Task: estimate the PW91 result for RuCoNiSi6 in P3m1.
Answer: DOS near EF (about ±0.2 eV) 0.363 states/eV per atom

Q: What does PET-OMat-S (machine-learned potential) give for MnFeNi6 in P4/mmm (ε_biax = -2.4% in the (110) plane)?
A: The average volume per atom is 10.8 Å³ per atom.

Task: estimate the GGA-PBEsol result for a sheet of InGaS2 (+3% uniaxial strain in its plane, at right angles to a shortest lattice vector).
Answer: mean nearest-neighbour (NN) spacing 2.433 Å, vertical height h between the lowest and highest atoms 4.868 Å, shortest center-to-vertex distance in the S coordination polyhedron 2.375 Å, longest S–neighbour distance in the first coordination sphere 2.502 Å and lateral strain ε_lat (in-plane) -0.758 %

Q: What does rev-vdW-DF2 give for Sn2BiSb3Te8 in Cm (ε_biax = -0.75% in the (100) plane)?
A: The a-axis lattice constant is 28.04 Å, the b lattice parameter is 4.353 Å, the c is 7.550 Å, the mass per unit volume is 6.631 g/cm^3, the mean nearest-neighbour (NN) spacing is 3.074 Å and the shortest center-to-vertex distance in the Te coordination polyhedron is 2.997 Å.

Task: estimate the SCAN result for bcc iron (+1.5% strain applied along the [110] axis).
Answer: Fermi-level density of states 0.899 states/eV per atom, mean Fermi velocity ⟨vF⟩ 3.996 10⁵ m/s, spin polarization around the Fermi energy -53.87 % and largest atomic spin magnetic moment 2.541 μB
Experiment gives unstrained Fe (Im-3m) an ordered moment of 2.18 μB (for Fe, net of 3d and 4s parts, neutron diffraction).

Task: estimate the GGA-PBE result for yttrium niobate in Cmmm (at 3 GPa).
Answer: hole conductivity effective mass (directional harmonic mean) 2.302 mₑ

Task: estimate the GGA-PBE result for Ti2Pt2SiGe in P-4m2 (ε_biax = -0.8% in the (001) plane).
Answer: hole conductivity effective mass (directional harmonic mean) 0.692 mₑ, E_strain 1.365 meV/atom and mean biaxial stress (tension positive) -1.496 GPa

Task: estimate the MACE-MPA-0 (machine-learned potential) result for Mg2Cu2SiGeO8 in Imm2 (+3.6% biaxial strain parallel to (100), zero out-of-plane strain).
Answer: E_strain 30.34 meV/atom and mean biaxial stress (tension positive) 12.26 GPa